crystal  symmetry  method  directionally averaged lattice thermal conductivity κ_L at 300 K [W m-1 K-1]  lattice thermal conductivity κ_⊥ (normal to c) at 300 K [W m-1 K-1]  lattice thermal conductivity in the c direction at 300 K [W m-1 K-1]  mean κ_lat of the monoisotopic crystal at T = 300 K [W m-1 K-1]
magnesium zinc oxide Mg₃ZnO₄  P4/nmm, no. 129  PET-OMAD-S (machine-learned potential)  14.79  15.92  12.52  15.30